DFT results

Crystal & System & Functional & Remark & Molecular E$_{ads}$, negative for exothermic adsorption [eV] \\
\hline
amorphous SiO$_{2}$ film surface with an areal OH density of 4.1/nm² & RuO4 adsorbed on a full inhibitor layer of CF3COOH (bound by CF3COOH + OH* → C2O2F3* + H2O; 3.4 per nm²), 1.45 nm² surface unit cell & rev-vdW-DF2//r2SCAN+rVV10 & not checked against measurements; one patch of a glass that a learned potential made; the slab has a lower form & -0.32 \\
clean (110) surface of tungsten & (cyclopentadienyl)tris(dimethylamido)hafnium adsorbed on a full inhibitor layer of trimethylamine (bound by NMe3 → C3H8N* + ½ H2; 3.4 per nm²), less one molecule per cell,, 1.48 nm² surface unit cell & rev-vdW-DF2//r2SCAN+rVV10 & not checked against measurements & -0.92 \\